Relaxed structures from a DFT study of the etch step (*Si)2SiCl2 + HCl(g) → (*Si)SiCl3 + *SiH (HCl breaking the Si-Si back bond; once the site has reacted with 1 HCl) on Si0.5Ge0.5(100)-(2×1), with one Cl on each dimer atom

They can include metastable forms, forms that only their symmetry keeps from distorting, and reference structures, such as a clean host or a free molecule. Many lattices were held, and may come from another functional. Learned potentials proposed many of the starting structures, and made any amorphous part.

A slab (10 Cl, 28 Ge, 18 H and 28 Si atoms), relaxed in r2SCAN+rVV10 with the first 32 atoms held:
84
Lattice="11.0667 0 0 0 11.0667 0 0 0 27.5" pbc="T T F"
H 3.596 0.844 6.008
H 9.13 0.837 6.005
H 4.705 1.918 6.013
H 10.255 1.961 6.027
H 0.814 3.578 6.035
H 6.37 3.603 6.013
H 1.926 4.693 6.019
H 7.489 4.716 6.039
H 9.122 6.337 6.039
H 3.593 6.367 6
H 4.722 7.495 6.027
H 10.248 7.492 6.04
H 0.82 9.111 6.042
H 6.348 9.117 6.04
H 1.931 10.231 6.012
H 7.464 10.232 6.009
Ge 2.767 0 6.954
Ge 8.3 0 6.954
Si 0 2.767 6.954
Ge 5.533 2.767 6.954
Ge 2.767 5.533 6.954
Si 8.3 5.533 6.954
Si 0 8.3 6.954
Si 5.533 8.3 6.954
Si 1.383 1.383 8.337
Ge 6.917 1.383 8.337
Si 4.15 4.15 8.337
Ge 9.683 4.15 8.337
Si 1.383 6.917 8.337
Si 6.917 6.917 8.337
Ge 4.15 9.683 8.337
Ge 9.683 9.683 8.337
Si 2.721 2.791 9.659
Si 0.04 5.522 9.698
Ge 5.54 5.53 9.719
Ge 2.752 8.283 9.741
Si 8.271 8.301 9.676
Si 5.541 11.056 9.712
Ge 0.001 0.045 9.772
Ge 8.336 2.739 9.791
Ge 4.093 1.37 11.009
Ge 9.671 6.919 11.013
Si 1.328 4.084 11.083
Si 6.94 4.165 11.072
Si 1.4 9.699 11.079
Ge 6.941 9.695 11.131
Si 9.714 1.397 11.245
Ge 4.163 6.919 11.206
Ge 5.533 2.764 12.371
Si 8.281 5.551 12.38
Ge 0 8.343 12.427
Si 2.755 11.031 12.421
Ge 2.703 5.426 12.509
Si 0.023 2.759 12.601
Si 5.592 8.327 12.566
Ge 8.341 0 12.664
Si 6.972 6.884 13.817
Si 4.207 9.766 13.802
Si 1.427 1.279 13.875
Ge 4.175 4.092 13.896
Ge 9.603 4.224 13.901
Ge 1.277 6.83 13.865
Ge 6.825 1.45 13.976
Si 9.779 9.632 13.979
Ge 2.57 8.521 14.985
H 1.44 9.621 14.97
Ge 3.268 2.184 15.128
Si 5.927 5.2 15.057
Ge 8.805 7.767 15.128
Si 5.017 0.444 15.161
Ge 7.616 3.456 15.158
Si 10.534 6.007 15.182
Si 0.057 11.047 15.317
Cl 9.755 1.415 15.934
Cl 5.421 5.762 16.949
Cl 3.01 8.108 17.046
Cl 11.029 5.507 17.096
Cl 8.242 8.305 17.149
Cl 5.479 10.971 17.073
Cl 2.711 2.727 17.16
Cl 0.688 10.518 17.203
Cl 7.797 3.302 17.321
H 0.398 2.362 18.376
Cl 10.865 2.579 19.488

A slab (10 Cl, 28 Ge, 18 H and 28 Si atoms), relaxed in r2SCAN+rVV10 with the first 32 atoms held:
84
Lattice="11.0667 0 0 0 11.0667 0 0 0 27.5" pbc="T T F"
H 3.596 0.844 6.008
H 9.13 0.837 6.005
H 4.705 1.918 6.013
H 10.255 1.961 6.027
H 0.814 3.578 6.035
H 6.37 3.603 6.013
H 1.926 4.693 6.019
H 7.489 4.716 6.039
H 9.122 6.337 6.039
H 3.593 6.367 6
H 4.722 7.495 6.027
H 10.248 7.492 6.04
H 0.82 9.111 6.042
H 6.348 9.117 6.04
H 1.931 10.231 6.012
H 7.464 10.232 6.009
Ge 2.767 0 6.954
Ge 8.3 0 6.954
Si 0 2.767 6.954
Ge 5.533 2.767 6.954
Ge 2.767 5.533 6.954
Si 8.3 5.533 6.954
Si 0 8.3 6.954
Si 5.533 8.3 6.954
Si 1.383 1.383 8.337
Ge 6.917 1.383 8.337
Si 4.15 4.15 8.337
Ge 9.683 4.15 8.337
Si 1.383 6.917 8.337
Si 6.917 6.917 8.337
Ge 4.15 9.683 8.337
Ge 9.683 9.683 8.337
Si 2.725 2.791 9.661
Si 0.038 5.533 9.704
Ge 5.544 5.523 9.719
Ge 2.752 8.283 9.746
Si 8.274 8.298 9.678
Si 5.533 11.057 9.717
Ge 0.005 0.042 9.764
Ge 8.332 2.738 9.78
Ge 4.086 1.374 11.026
Ge 9.685 6.942 11.034
Si 1.333 4.086 11.078
Si 6.949 4.16 11.07
Si 1.399 9.705 11.086
Ge 6.934 9.688 11.124
Si 9.7 1.383 11.219
Ge 4.169 6.911 11.205
Ge 5.567 2.735 12.379
Si 8.297 5.544 12.373
Ge 2.689 5.443 12.517
Ge 11.06 8.397 12.469
Si 2.737 11.047 12.451
Si 0.011 2.751 12.558
Si 5.593 8.318 12.567
Ge 8.364 11.026 12.649
Si 7.008 6.893 13.802
Si 4.183 9.743 13.798
Si 1.156 1.095 13.856
Ge 4.258 4.158 13.858
Ge 9.64 4.22 13.889
Ge 1.304 6.878 13.872
Ge 6.899 1.429 13.984
Si 9.803 9.705 14.076
H 2.105 1.963 14.819
Ge 2.54 8.571 15.046
Si 6.016 5.202 15.055
Ge 8.827 7.766 15.12
H 1.456 9.667 15.083
Si 5.121 0.343 15.155
Ge 7.693 3.431 15.175
Si 10.561 6.028 15.154
Ge 3.683 2.311 15.341
Si 10.657 0.294 15.665
Cl 10.892 2.35 16.268
Cl 8.639 0.205 16.381
Cl 5.427 5.732 16.931
Cl 0.019 5.621 17.086
Cl 3.021 8.091 17.09
Cl 5.444 10.801 17.074
Cl 8.216 7.989 17.186
Cl 0.576 10.472 17.234
Cl 7.877 3.302 17.33
Cl 3.239 2.755 17.387

A slab (10 Cl, 28 Ge, 18 H and 28 Si atoms), relaxed in r2SCAN+rVV10 with the first 32 atoms held:
84
Lattice="11.0667 0 0 0 11.0667 0 0 0 27.5" pbc="T T F"
H 3.596 0.844 6.008
H 9.13 0.837 6.005
H 4.705 1.918 6.013
H 10.255 1.961 6.027
H 0.814 3.578 6.035
H 6.37 3.603 6.013
H 1.926 4.693 6.019
H 7.489 4.716 6.039
H 9.122 6.337 6.039
H 3.593 6.367 6
H 4.722 7.495 6.027
H 10.248 7.492 6.04
H 0.82 9.111 6.042
H 6.348 9.117 6.04
H 1.931 10.231 6.012
H 7.464 10.232 6.009
Ge 2.767 0 6.954
Ge 8.3 0 6.954
Si 0 2.767 6.954
Ge 5.533 2.767 6.954
Ge 2.767 5.533 6.954
Si 8.3 5.533 6.954
Si 0 8.3 6.954
Si 5.533 8.3 6.954
Si 1.383 1.383 8.337
Ge 6.917 1.383 8.337
Si 4.15 4.15 8.337
Ge 9.683 4.15 8.337
Si 1.383 6.917 8.337
Si 6.917 6.917 8.337
Ge 4.15 9.683 8.337
Ge 9.683 9.683 8.337
Si 2.73 2.801 9.659
Ge 5.54 5.521 9.718
Si 0.03 5.557 9.709
Ge 2.74 8.283 9.74
Si 8.274 8.3 9.693
Si 5.56 11.041 9.715
Ge 11.061 0.037 9.766
Ge 8.331 2.725 9.771
Ge 4.118 1.366 10.985
Si 1.344 4.132 11.063
Si 6.947 4.142 11.054
Ge 9.676 6.957 11.076
Si 1.399 9.709 11.087
Si 9.694 1.386 11.224
Ge 4.168 6.927 11.191
Ge 6.946 9.674 11.169
Si 2.76 0.007 12.391
Ge 5.564 2.724 12.369
Si 8.276 5.513 12.367
Si 0.055 2.756 12.495
Ge 2.688 5.496 12.521
Ge 0.008 8.415 12.533
Si 5.575 8.294 12.592
Ge 8.36 11.043 12.712
Si 0.99 0.923 13.643
Ge 4.183 4.1 13.825
Ge 9.658 4.174 13.826
Si 6.931 6.787 13.817
Si 4.134 9.731 13.787
Ge 1.303 6.907 13.94
Ge 6.833 1.395 14.021
Si 9.789 9.708 14.16
H 1.79 1.564 14.89
Si 4.966 0.374 15.143
Ge 3.373 2.219 15.134
Ge 7.746 3.362 15.145
Si 5.972 5.053 15.092
Si 10.547 5.957 15.138
Ge 8.759 7.65 15.104
Ge 2.529 8.612 15.144
H 1.536 9.745 15.489
Si 10.105 10.561 16.35
Cl 11.038 1.261 16.761
Cl 8.171 10.874 16.907
Cl 0.017 5.403 17.034
Cl 5.419 5.37 17.025
Cl 3.267 7.903 17.043
Cl 7.986 7.573 17.147
Cl 5.046 10.947 17.127
Cl 2.941 2.799 17.17
Cl 8.163 3.194 17.264
Cl 10.935 9.177 17.598

A slab (10 Cl, 28 Ge, 18 H and 28 Si atoms), relaxed in r2SCAN+rVV10 with the first 32 atoms held:
84
Lattice="11.0667 0 0 0 11.0667 0 0 0 27.5" pbc="T T F"
H 3.596 0.844 6.008
H 9.13 0.837 6.005
H 4.705 1.918 6.013
H 10.255 1.961 6.027
H 0.814 3.578 6.035
H 6.37 3.603 6.013
H 1.926 4.693 6.019
H 7.489 4.716 6.039
H 9.122 6.337 6.039
H 3.593 6.367 6
H 4.722 7.495 6.027
H 10.248 7.492 6.04
H 0.82 9.111 6.042
H 6.348 9.117 6.04
H 1.931 10.231 6.012
H 7.464 10.232 6.009
Ge 2.767 0 6.954
Ge 8.3 0 6.954
Si 0 2.767 6.954
Ge 5.533 2.767 6.954
Ge 2.767 5.533 6.954
Si 8.3 5.533 6.954
Si 0 8.3 6.954
Si 5.533 8.3 6.954
Si 1.383 1.383 8.337
Ge 6.917 1.383 8.337
Si 4.15 4.15 8.337
Ge 9.683 4.15 8.337
Si 1.383 6.917 8.337
Si 6.917 6.917 8.337
Ge 4.15 9.683 8.337
Ge 9.683 9.683 8.337
Si 2.722 2.791 9.661
Si 0.041 5.52 9.699
Ge 5.539 5.53 9.719
Ge 2.752 8.282 9.741
Si 8.272 8.301 9.675
Si 5.539 11.057 9.712
Ge 0 0.045 9.771
Ge 8.335 2.739 9.791
Ge 4.094 1.372 11.012
Ge 9.673 6.92 11.01
Si 1.33 4.085 11.089
Si 6.938 4.165 11.07
Si 1.402 9.701 11.079
Ge 6.943 9.696 11.129
Si 9.716 1.398 11.245
Ge 4.164 6.92 11.207
Ge 5.533 2.768 12.375
Si 8.281 5.552 12.375
Ge 0.004 8.342 12.423
Si 2.754 11.033 12.424
Ge 2.706 5.428 12.515
Si 0.026 2.756 12.604
Si 5.595 8.329 12.564
Ge 8.343 0.001 12.663
Si 6.973 6.884 13.815
Si 4.213 9.77 13.801
Si 1.432 1.28 13.883
Ge 4.174 4.09 13.905
Ge 9.606 4.228 13.894
Ge 1.281 6.836 13.867
Ge 6.829 1.453 13.976
Si 9.779 9.629 13.973
Ge 2.577 8.526 14.986
H 1.453 9.635 14.97
Ge 3.27 2.183 15.145
Si 5.926 5.203 15.058
Ge 8.806 7.765 15.126
Si 5.022 0.446 15.161
Ge 7.621 3.463 15.154
Si 10.536 6.009 15.181
Si 0.064 11.03 15.316
Cl 9.743 1.399 15.92
Cl 5.425 5.759 16.952
Cl 3.009 8.112 17.047
Cl 11.03 5.496 17.091
Cl 8.239 8.296 17.148
Cl 5.493 10.968 17.071
Cl 2.687 2.692 17.164
Cl 0.649 10.481 17.206
Cl 7.824 3.327 17.324
H 10.361 2.338 18.322
Cl 10.856 2.587 19.479

A slab (10 Cl, 28 Ge, 18 H and 28 Si atoms), relaxed in r2SCAN+rVV10 with the first 32 atoms held:
84
Lattice="11.0667 0 0 0 11.0667 0 0 0 27.5" pbc="T T F"
H 3.596 0.844 6.008
H 9.13 0.837 6.005
H 4.705 1.918 6.013
H 10.255 1.961 6.027
H 0.814 3.578 6.035
H 6.37 3.603 6.013
H 1.926 4.693 6.019
H 7.489 4.716 6.039
H 9.122 6.337 6.039
H 3.593 6.367 6
H 4.722 7.495 6.027
H 10.248 7.492 6.04
H 0.82 9.111 6.042
H 6.348 9.117 6.04
H 1.931 10.231 6.012
H 7.464 10.232 6.009
Ge 2.767 0 6.954
Ge 8.3 0 6.954
Si 0 2.767 6.954
Ge 5.533 2.767 6.954
Ge 2.767 5.533 6.954
Si 8.3 5.533 6.954
Si 0 8.3 6.954
Si 5.533 8.3 6.954
Si 1.383 1.383 8.337
Ge 6.917 1.383 8.337
Si 4.15 4.15 8.337
Ge 9.683 4.15 8.337
Si 1.383 6.917 8.337
Si 6.917 6.917 8.337
Ge 4.15 9.683 8.337
Ge 9.683 9.683 8.337
Si 2.722 2.791 9.66
Si 0.041 5.52 9.699
Ge 5.539 5.529 9.719
Ge 2.753 8.281 9.741
Si 8.272 8.301 9.675
Si 5.54 11.057 9.712
Ge 0 0.045 9.771
Ge 8.335 2.739 9.792
Ge 4.095 1.373 11.011
Ge 9.672 6.92 11.011
Si 1.33 4.084 11.088
Si 6.938 4.165 11.071
Si 1.402 9.7 11.078
Ge 6.943 9.695 11.128
Si 9.716 1.397 11.245
Ge 4.164 6.919 11.208
Ge 5.533 2.767 12.377
Si 8.281 5.551 12.376
Ge 0.003 8.344 12.423
Si 2.756 11.032 12.421
Ge 2.708 5.425 12.514
Si 0.026 2.756 12.604
Si 5.596 8.327 12.565
Ge 8.343 0 12.663
Si 6.975 6.884 13.817
Si 4.213 9.769 13.799
Si 1.434 1.279 13.879
Ge 4.174 4.09 13.907
Ge 9.604 4.225 13.896
Ge 1.279 6.833 13.862
Ge 6.829 1.45 13.976
Si 9.779 9.63 13.974
Ge 2.576 8.522 14.98
H 1.451 9.63 14.965
Ge 3.27 2.182 15.145
Si 5.93 5.2 15.06
Ge 8.809 7.765 15.128
Si 5.021 0.444 15.161
Ge 7.622 3.456 15.158
Si 10.538 6.007 15.18
Si 0.069 11.031 15.314
Cl 9.765 1.413 15.931
Cl 5.431 5.759 16.955
Cl 3.011 8.104 17.041
Cl 11.034 5.495 17.089
Cl 5.493 10.963 17.07
Cl 2.685 2.69 17.164
Cl 8.247 8.302 17.151
Cl 0.657 10.479 17.205
Cl 7.822 3.317 17.326
H 10.523 2.179 18.329
Cl 10.893 2.568 19.493

A slab (10 Cl, 28 Ge, 18 H and 28 Si atoms), relaxed in r2SCAN+rVV10 with the first 32 atoms held:
84
Lattice="11.0667 0 0 0 11.0667 0 0 0 27.5" pbc="T T F"
H 3.596 0.844 6.008
H 9.13 0.837 6.005
H 4.705 1.918 6.013
H 10.255 1.961 6.027
H 0.814 3.578 6.035
H 6.37 3.603 6.013
H 1.926 4.693 6.019
H 7.489 4.716 6.039
H 9.122 6.337 6.039
H 3.593 6.367 6
H 4.722 7.495 6.027
H 10.248 7.492 6.04
H 0.82 9.111 6.042
H 6.348 9.117 6.04
H 1.931 10.231 6.012
H 7.464 10.232 6.009
Ge 2.767 0 6.954
Ge 8.3 0 6.954
Si 0 2.767 6.954
Ge 5.533 2.767 6.954
Ge 2.767 5.533 6.954
Si 8.3 5.533 6.954
Si 0 8.3 6.954
Si 5.533 8.3 6.954
Si 1.383 1.383 8.337
Ge 6.917 1.383 8.337
Si 4.15 4.15 8.337
Ge 9.683 4.15 8.337
Si 1.383 6.917 8.337
Si 6.917 6.917 8.337
Ge 4.15 9.683 8.337
Ge 9.683 9.683 8.337
Si 2.729 2.803 9.657
Ge 5.537 5.527 9.721
Si 0.027 5.558 9.705
Ge 2.734 8.284 9.746
Si 8.274 8.299 9.692
Si 5.568 11.037 9.7
Ge 11.059 0.04 9.767
Ge 8.333 2.723 9.78
Ge 4.148 1.377 10.958
Si 1.349 4.146 11.061
Si 6.947 4.145 11.054
Ge 9.676 6.958 11.076
Si 1.383 9.709 11.092
Si 9.691 1.371 11.241
Ge 4.16 6.93 11.2
Ge 6.937 9.67 11.16
Si 2.815 11.045 12.332
Ge 5.565 2.735 12.371
Si 8.274 5.516 12.372
Si 0.024 2.796 12.483
Ge 2.705 5.483 12.539
Ge 11.063 8.41 12.543
Si 5.571 8.302 12.599
Ge 8.324 11.038 12.715
Si 1.437 1.331 13.653
Si 6.903 6.769 13.817
Si 4.157 9.758 13.803
Ge 4.166 4.054 13.851
Ge 9.646 4.187 13.853
Ge 1.311 6.909 13.943
Ge 6.805 1.398 14.025
Si 9.663 9.607 14.149
H 0.53 0.297 14.208
Ge 3.179 2.189 15.06
Si 5.938 5.04 15.084
Ge 8.72 7.586 15.128
Ge 2.526 8.635 15.127
Si 4.902 0.46 15.15
Ge 7.724 3.362 15.151
Si 10.56 5.96 15.155
H 1.511 9.75 15.453
Si 10.05 10.59 16.282
Cl 10.939 1.335 16.575
Cl 8.117 10.873 16.856
Cl 5.386 5.382 17.013
Cl 3.245 7.955 17.044
Cl 2.743 2.826 17.086
Cl 0 5.437 17.063
Cl 5.004 11.043 17.138
Cl 7.998 7.582 17.181
Cl 8.128 3.204 17.274
Cl 10.933 9.287 17.576

A slab (10 Cl, 28 Ge, 18 H and 28 Si atoms), relaxed in r2SCAN+rVV10 with the first 32 atoms held:
84
Lattice="11.0667 0 0 0 11.0667 0 0 0 27.5" pbc="T T F"
H 3.596 0.844 6.008
H 9.13 0.837 6.005
H 4.705 1.918 6.013
H 10.255 1.961 6.027
H 0.814 3.578 6.035
H 6.37 3.603 6.013
H 1.926 4.693 6.019
H 7.489 4.716 6.039
H 9.122 6.337 6.039
H 3.593 6.367 6
H 4.722 7.495 6.027
H 10.248 7.492 6.04
H 0.82 9.111 6.042
H 6.348 9.117 6.04
H 1.931 10.231 6.012
H 7.464 10.232 6.009
Ge 2.767 0 6.954
Ge 8.3 0 6.954
Si 0 2.767 6.954
Ge 5.533 2.767 6.954
Ge 2.767 5.533 6.954
Si 8.3 5.533 6.954
Si 0 8.3 6.954
Si 5.533 8.3 6.954
Si 1.383 1.383 8.337
Ge 6.917 1.383 8.337
Si 4.15 4.15 8.337
Ge 9.683 4.15 8.337
Si 1.383 6.917 8.337
Si 6.917 6.917 8.337
Ge 4.15 9.683 8.337
Ge 9.683 9.683 8.337
Si 2.723 2.787 9.678
Si 0.059 5.49 9.682
Ge 5.542 5.532 9.72
Ge 2.751 8.299 9.744
Si 8.263 8.292 9.673
Si 5.505 11.065 9.724
Ge 0.006 0.054 9.768
Ge 8.35 2.744 9.781
Ge 9.659 6.849 10.955
Ge 4.045 1.357 11.075
Si 1.358 4.096 11.117
Si 6.954 4.157 11.057
Si 1.393 9.716 11.091
Ge 6.898 9.682 11.109
Si 9.75 1.434 11.241
Ge 4.157 6.926 11.199
Ge 11.059 8.262 12.307
Ge 5.559 2.765 12.356
Si 8.297 5.523 12.386
Ge 8.324 0.016 12.547
Ge 2.729 5.458 12.547
Si 2.673 11.038 12.549
Si 5.553 8.326 12.581
Si 0.055 2.795 12.658
Si 9.741 9.602 13.726
Si 6.99 6.891 13.786
Ge 6.872 1.423 13.925
Ge 4.281 4.153 13.886
Ge 1.298 6.904 13.869
Si 4.156 9.745 13.86
Ge 9.656 4.259 13.963
Si 1.439 1.406 14.066
H 10.833 10.386 14.337
Ge 8.793 7.856 15.036
Si 5.081 0.424 15.126
Si 6.062 5.18 15.082
Ge 2.499 8.586 15.119
Ge 3.46 2.266 15.15
Ge 7.707 3.369 15.164
Si 10.526 6.149 15.175
H 1.396 9.62 15.407
Si 0.374 1.061 16.179
Cl 9.566 0.286 16.444
Cl 0.204 3.008 16.753
Cl 5.681 5.74 17.001
Cl 8.16 8.35 17.049
Cl 5.559 10.943 17.036
Cl 3.137 7.923 17.07
Cl 3.49 2.936 17.221
Cl 10.963 6.07 17.174
Cl 7.886 3.063 17.303
Cl 1.571 0.12 17.531

A slab (10 Cl, 28 Ge, 18 H and 28 Si atoms), relaxed in r2SCAN+rVV10 with the first 32 atoms held:
84
Lattice="11.0667 0 0 0 11.0667 0 0 0 27.5" pbc="T T F"
H 3.596 0.844 6.008
H 9.13 0.837 6.006
H 4.704 1.918 6.013
H 10.255 1.961 6.027
H 0.814 3.578 6.035
H 6.37 3.603 6.013
H 1.926 4.693 6.019
H 7.489 4.716 6.039
H 9.122 6.337 6.039
H 3.593 6.368 6
H 4.722 7.494 6.027
H 10.248 7.492 6.04
H 0.82 9.111 6.042
H 6.348 9.117 6.04
H 1.931 10.231 6.012
H 7.464 10.232 6.009
Ge 2.767 0 6.954
Ge 8.3 0 6.954
Si 0 2.767 6.954
Ge 5.533 2.767 6.954
Ge 2.767 5.533 6.954
Si 8.3 5.533 6.954
Si 0 8.3 6.954
Si 5.533 8.3 6.954
Si 1.383 1.383 8.337
Ge 6.917 1.383 8.337
Si 4.15 4.15 8.337
Ge 9.683 4.15 8.337
Si 1.383 6.917 8.337
Si 6.917 6.917 8.337
Ge 4.15 9.683 8.337
Ge 9.683 9.683 8.337
Si 2.729 2.802 9.657
Ge 5.538 5.527 9.72
Si 0.028 5.558 9.706
Ge 2.734 8.284 9.747
Si 8.274 8.299 9.692
Si 5.568 11.037 9.701
Ge 11.058 0.04 9.768
Ge 8.333 2.722 9.78
Ge 4.145 1.374 10.96
Si 1.351 4.148 11.061
Si 6.945 4.143 11.054
Ge 9.675 6.957 11.077
Si 1.381 9.707 11.094
Si 9.691 1.371 11.242
Ge 4.162 6.931 11.198
Ge 6.938 9.671 11.161
Si 2.811 11.044 12.336
Ge 5.564 2.734 12.37
Si 8.272 5.515 12.371
Si 0.025 2.797 12.481
Ge 2.709 5.484 12.54
Ge 11.061 8.408 12.546
Si 5.571 8.302 12.599
Ge 8.325 11.038 12.717
Si 1.436 1.335 13.656
Si 6.902 6.768 13.818
Si 4.157 9.757 13.805
Ge 4.168 4.053 13.852
Ge 9.647 4.188 13.85
Ge 1.312 6.908 13.945
Ge 6.805 1.398 14.025
H 0.526 0.309 14.22
Si 9.664 9.608 14.153
Ge 3.18 2.191 15.061
Ge 7.728 3.36 15.15
Si 5.941 5.038 15.087
Ge 8.718 7.585 15.127
Ge 2.527 8.635 15.13
Si 4.903 0.46 15.151
Si 10.561 5.959 15.156
H 1.511 9.75 15.455
Si 10.057 10.574 16.293
Cl 10.965 1.303 16.612
Cl 8.126 10.872 16.864
Cl 5.386 5.372 17.017
Cl 3.248 7.955 17.046
Cl 2.746 2.834 17.085
Cl -0.001 5.436 17.064
Cl 5.008 11.047 17.14
Cl 7.979 7.579 17.173
Cl 8.14 3.198 17.27
Cl 10.925 9.246 17.571
